DFT results

Tl₂InVF₆ (space group Fm-3m, cubic); PBEsol; V/N 18 A^3/atom
Al2S3 (space group R-3c); PBE; V/N 18 A^3/atom
Ba2PtAuAs2 (space group P-6m2), -1.5% biaxial strain in the (11-20) plane; PBE; V/N 27 A^3/atom
Ag₂MgHgAs₂S₆ (space group P1, triclinic), +0.75% uniaxial strain along [100]; PET-MAD-S 1.6 (machine-learned potential); V/N 23 A^3/atom